DFT results

Within DFT (PBEsol), Nb₆Cu₃Ag (space group No. 38) (-0.75% equibiaxial strain in (010)) is found to have a density of states N(E) averaged over approximately EF ± 0.2 eV of 0.603 states/eV per atom, an elastic strain energy of 1.592 meV/atom and a mean in-plane stress σ∥ (positive = tensile) of -2.304 GPa.
Within BEEF-vdW, BaRh₂Ge₂ (space group No. 139) (in the BaAg₂Ge₂ lattice) is found to have a density of states N(E) averaged over approximately EF ± 0.2 eV of 0.896 states/eV per atom.
PbSi3C3Sn (space group Pm) (+2% biaxial strain in the (001) plane) was studied in r2SCAN meta-GGA, where its density of states N(E) averaged over approximately EF ± 0.2 eV equals 0.288 states/eV per atom, its elastic strain energy equals 8.722 meV/atom and its mean in-plane stress σ∥ (positive = tensile) equals 4.316 GPa.
Within HSE06 hybrid DFT, Al₅N₂As₂Sb (space group No. 160) is found to have a density of states N(E) averaged over approximately EF ± 0.2 eV of 0.076 states/eV per atom.
Ba2IrZnN (space group P4/mmm) (-2% uniaxial strain along [110]) was studied in HSE06 hybrid DFT, where its density of states N(E) averaged over approximately EF ± 0.2 eV equals 0.420 states/eV per atom, its elastic strain energy equals 1.026 meV/atom and its uniaxial tensile stress (negative in compression) equals -0.786 GPa.
Within vdW-DF-cx, Pb₂CuZnO₄ (space group No. 123) is found to have a density of states N(E) averaged over approximately EF ± 0.2 eV of 0.116 states/eV per atom.
VZr₂TiN₄ (space group No. 65) was studied in DFT-LDA, where its density of states N(E) averaged over approximately EF ± 0.2 eV equals 0.504 states/eV per atom, its spin polarisation near the Fermi level equals -2.46 % and its maximum local spin moment equals 0.806 Bohr magnetons.
BaCaAlAu₂ (space group No. 119) (in the BaCaMgAu₂ lattice) was studied in LDA+SOC, where its density of states N(E) averaged over approximately EF ± 0.2 eV equals 0.639 states/eV per atom.
Within HSE06 hybrid DFT, B1 GaP is found to have a density of states N(E) averaged over approximately EF ± 0.2 eV of 0.431 states/eV per atom and an average vF of 9.955 10⁵ m/s.
Within DFT-LDA, Cd₃Ag₃Al₂ (space group No. 189) is found to have a density of states N(E) averaged over approximately EF ± 0.2 eV of 0.296 states/eV per atom.
Within MS-B86bl, Cd₃STe₂ (space group No. 164) is found to have a density of states N(E) averaged over approximately EF ± 0.2 eV of 0.289 states/eV per atom.
Y₃Fe₂Cd (space group No. 123) was studied in HSE06 hybrid DFT, where its density of states N(E) averaged over approximately EF ± 0.2 eV equals 0.429 states/eV per atom, its spin polarisation near the Fermi level equals 18.24 % and its maximum local spin moment equals 3.434 Bohr magnetons.
Ti4ZnInN2 (space group P-6m2) (-3% uniaxial strain along [1-100]) was studied in DFT (PBEsol), where its density of states N(E) averaged over approximately EF ± 0.2 eV equals 0.477 states/eV per atom, its elastic strain energy equals 9.307 meV/atom and its uniaxial tensile stress (negative in compression) equals -7.852 GPa.
Within DFT-LDA, CaAlGa₃ (space group No. 119) is found to have a density of states N(E) averaged over approximately EF ± 0.2 eV of 0.261 states/eV per atom.
Ti4N3 (space group Cmmm) (-1.5% uniaxial strain along [010]) was studied in HSEsol, where its density of states N(E) averaged over approximately EF ± 0.2 eV equals 0.368 states/eV per atom, its elastic strain energy equals 2.534 meV/atom and its uniaxial tensile stress (negative in compression) equals -5.119 GPa.
Within optB88-vdW, Ta₂Se (space group No. 129) is found to have a density of states N(E) averaged over approximately EF ± 0.2 eV of 0.678 states/eV per atom.
Zn₃N₂ (space group No. 167) was studied in DFT (PBEsol), where its density of states N(E) averaged over approximately EF ± 0.2 eV equals 0.046 states/eV per atom.
BaZn (space group No. 221) was studied in PBEsol+SOC, where its density of states N(E) averaged over approximately EF ± 0.2 eV equals 0.745 states/eV per atom and its average vF equals 6.230 10⁵ m/s.
Within HSEsol, ZrAuAl (space group No. 194) (uniaxially strained by -3% along [112̄0]) is found to have a density of states N(E) averaged over approximately EF ± 0.2 eV of 0.306 states/eV per atom, an elastic strain energy of 11.62 meV/atom and a uniaxial tensile stress (negative in compression) of -7.100 GPa.
Ga3Al2N2As3 (space group R3m) was studied in HSE06 hybrid DFT, where its density of states N(E) averaged over approximately EF ± 0.2 eV equals 0.063 states/eV per atom.
Ti₃Hf (space group No. 38) was studied in WC, where its density of states N(E) averaged over approximately EF ± 0.2 eV equals 1.118 states/eV per atom and its average vF equals 2.486 10⁵ m/s.
Within r2SCAN meta-GGA, TiAlC₂ (space group No. 187) is found to have a density of states N(E) averaged over approximately EF ± 0.2 eV of 0.567 states/eV per atom, an average vF of 3.639 10⁵ m/s, an intraband plasma frequency ωp (isotropic average) of 4.669 eV, an in-plane Drude plasma frequency of 3.490 eV, a c-axis unscreened plasma energy of 6.407 eV and a ρ0λ averaged over transport directions of 9.373 10⁻¹⁶ Ω m².
TiNb2Pt (space group Ama2) was studied in r2SCAN+SOC, where its density of states N(E) averaged over approximately EF ± 0.2 eV equals 0.624 states/eV per atom.
Within r2SCAN+SOC, Ti₂Ru (space group No. 123) is found to have a density of states N(E) averaged over approximately EF ± 0.2 eV of 0.833 states/eV per atom.
Within optB88-vdW, VTaSi (space group No. 129) (in the HfTaSi lattice) is found to have a density of states N(E) averaged over approximately EF ± 0.2 eV of 0.990 states/eV per atom.
Within DFT (PBEsol), HfTa₃Nb₄ (space group No. 123) is found to have a density of states N(E) averaged over approximately EF ± 0.2 eV of 1.556 states/eV per atom, a GH of 43.29 GPa, a modulus of elasticity (Hill average) of 120.1 GPa, an elastic stiffness constant C11 of 234.1 GPa, an elastic stiffness constant C12 of 153.2 GPa and an elastic stiffness constant C13 of 145.8 GPa.
Within DFT-LDA, Sc₂NS (space group No. 166) is found to have a density of states N(E) averaged over approximately EF ± 0.2 eV of 0.329 states/eV per atom and an average vF of 5.384 10⁵ m/s.
VMnGa2 (space group F-43m) was studied in DFT-LDA, where its density of states N(E) averaged over approximately EF ± 0.2 eV equals 0.158 states/eV per atom and its average vF equals 2.222 10⁵ m/s.
Within DFT-LDA, Al₄NSb₃ (space group No. 121) (+4.5% uniaxial deformation along [110], cell otherwise fixed) is found to have a density of states N(E) averaged over approximately EF ± 0.2 eV of 0.122 states/eV per atom.
Tl₂VF₆ (space group No. 225) (uniaxially strained by -0.8% along [111]) was studied in PBEsol+SOC (remark: doubtful: the average over energy may be far from the value at the Fermi level itself, and can even change the other way), where its density of states N(E) averaged over approximately EF ± 0.2 eV equals 0.865 states/eV per atom.
Within HSEsol, Ti2ZrVGe2 (space group P-4m2) (-1.5% biaxial strain in the (001) plane, other dimensions held) is found to have a density of states N(E) averaged over approximately EF ± 0.2 eV of 0.651 states/eV per atom.
Within LAK, Ge₄SnC₃ (space group No. 156) is found to have a density of states N(E) averaged over approximately EF ± 0.2 eV of 0.139 states/eV per atom.